Computed values

compound  case  theory  remark  Δ_rH(298 K) [eV]
reaction Ir(acac)(CO)2(g) + 12 O3(g) → Ir(s) + 7 CO2(g) + 3/2 H2(g) + 12 O2(g) + 2 H2O(g)  acac: acetylacetonate  ωB97M(2) with measured sublimation enthalpies  the same calculation in ωB97M-V missed its lab check  -47.82
reaction Mo((CH3)3CN)2Cl2(g) + 2 HCHO(g) → Mo(s) + 3/2 CH3C(CH2)CH3(g) + 2 HCN(g) + 2 CO(g) + 3 H2(g) + 2 HCl(g)  -  ωB97M(2) with measured sublimation enthalpies  the same calculation in ωB97M-V missed its lab check  4.64
reaction Rh(Me-amd)(CO)2(g) → Rh(s) + CH3NCCH2(g) + HCN(g) + 2 CO(g) + 3/2 H2(g)  Me-amd: N,N'-dimethylacetamidinate  ωB97M-V with measured sublimation enthalpies  this method missed its lab check  2.99
reaction Ni(CH2CHCH2)Cp(g) + 2 SiH3N(CH3)2(g) → NiSi2(s) + CpH(g) + CH3CHCH2(g) + 2 HN(CH3)2(g) + H2(g)  -  ωB97M-V with measured sublimation enthalpies and rev-vdW-DF2's formation energy of the solid  this method missed its lab check  -2.24
reaction MoBr₄(g) + 4/3 Si₃H₈(g) → MoSi₂(s) + 2 SiBr₂(g) + 16/3 H₂(g), per MoBr₄ consumed  -  ωB97M(2) with measured sublimation enthalpies and rev-vdW-DF2's formation energy of the solid  the same calculation in ωB97M-V missed its lab check  -2.19
reaction Ru(acac)2(CO)2(g) + 2 SiH4(g) → Ru(s) + 2 SiH3OC(CH3)(CHC(CH3)(O))(g) + 1/4 Hacac(g) + 3/4 CO2(g)  Hacac: acetylacetone (enol), acac: acetylacetonate  CCSD(T) with measured sublimation enthalpies  -  -1.16
reaction Ti(CH3)2Cp2(g) + 7 AlH3(N(CH3)3)(g) → Al3Ti(s) + 2 AlCp(g) + 2 AlH2(CH3)(g) + 7 N(CH3)3(g) + 17/2 H2(g)  -  ωB97M-V with measured sublimation enthalpies and rev-vdW-DF2's formation energy of the solid  this method missed its lab check  3.61
reaction 2 Al(CH3CH(CH2)CH3)3(g) + Ni(Me-amd)2(g) → Ni(s) + 2 Al(CH3CH(CH2)CH3)2(Me-amd)(g) + 2 CH3C(CH2)CH3(g) + H2(g)  Me-amd: N,N'-dimethylacetamidinate  CCSD(T) with measured sublimation enthalpies  -  -2.50
reaction Ta(CH3O)5(g) + 4 [Al(N(CH3)2)3]2(g) → Al3Ta(s) + 5 Al(N(CH3)2)2(CH3O)(g) + 14 CH3NCH2(g) + 7 H2(g)  -  ωB97M(2) with measured sublimation enthalpies and rev-vdW-DF2's formation energy of the solid  the same calculation in ωB97M-V missed its lab check  26.65
balanced reaction 2 RuH₂(PF₃)₄ + 6 SiH₂I₂ → Ru₂Si₃ + 3 SiI₄ + 8 PF₃ + 8 H₂ (solid Ru₂Si₃, all other species gaseous)  -  ωB97M-V with measured sublimation enthalpies and rev-vdW-DF2's formation energy of the solid  this method missed its lab check  0.53
reaction RhH(PF3)4(g) + Al(N(CH3)2)3(g) → RhAl(s) + 4 PF3(g) + 3 CH3NCH2(g) + 2 H2(g)  -  ωB97M-V with measured sublimation enthalpies and rev-vdW-DF2's formation energy of the solid  this method missed its lab check  3.61
reaction NbH3Cp2(g) + 2 SiH3CH3(g) → NbSi2(s) + 2 CpH(g) + 5/2 H2(g) + 2 CH4(g)  -  CCSD(T) with measured sublimation enthalpies and rev-vdW-DF2's formation energy of the solid  -  -1.42